Calculated properties

Cs₄MgAsP (R3m) | hybrid DFT (HSE06) | calculated band-gap energy 1.1 eV
TiV₂ (P6₃/mmc) | hybrid DFT (HSE06) | calculated band-gap energy 0.0 eV
Hf₃TiV₆Mo₄ (Cm) | hybrid DFT (HSE06) | calculated band-gap energy 0.0 eV
Ta₂Ge (101) surface (I4/mcm), d_slab = 10.0 Å | hybrid DFT (HSE06) | calculated band-gap energy 0.0 eV; vs lab value: bulk Ta2Ge (phase not stated): band gap = 0 eV (a metal, no gap)
NdPdPb₂ (Cmcm) | hybrid DFT (HSE06) | calculated band-gap energy 0.0 eV
LaYNi₂Ge₄ (110) surface (Amm2), d_slab = 4.4 Å | DFT-PBEsol | calculated band-gap energy 0.0 eV
UPt (001) surface (Cmcm), d_slab = 9.9 Å | DFT (LDA) | calculated band-gap energy 0.0 eV; vs lab value: bulk UPt (phase not stated): band gap = 0 eV (a metal, no gap)
SrLa₅Au₆ (010) surface (Cmmm), d_slab = 7.9 Å | hybrid DFT (HSE06) | calculated band-gap energy 0.0 eV
SrCa3Se4 (Pm-3m) | HSEsol | calculated band-gap energy 2.9 eV
Hg₃Zn₂Te₅ (C2) | DFT-PBEsol | calculated band-gap energy 0.0 eV
TaIr₂Ga (100) surface (I4/mmm), d_slab = 4.0 Å | rMS-RPBEl | calculated band-gap energy 0.0 eV
SrZn₂ (101̄0) surface (P6₃/mmc), d_slab = 10.0 Å | HSEsol | calculated band-gap energy 0.0 eV